Simulation summary

GaCu$_3$Pt$_2$ in C2/c by r²SCAN -> ω$_p$ 5.68 eV, RMS Fermi velocity 7.94 ×10⁵ m/s, product of resistivity and mean free path 12.5 ×10⁻¹⁶ Ω m², minimum unscreened plasma frequency 4.68 eV, largest intraband plasma frequency 6.13 eV, product of bulk resistivity and mean free path (ρ$_{0λ}$) along the optimal axis 10.8 ×10⁻¹⁶ Ω m²
Al$_2$GaSc in P4/mmm by r²SCAN -> ω$_p$ 6.01 eV, RMS Fermi velocity 8.81 ×10⁵ m/s, product of resistivity and mean free path 13.1 ×10⁻¹⁶ Ω m², minimum unscreened plasma frequency 5.92 eV, largest intraband plasma frequency 6.19 eV, product of bulk resistivity and mean free path (ρ$_{0λ}$) along the optimal axis 12.0 ×10⁻¹⁶ Ω m²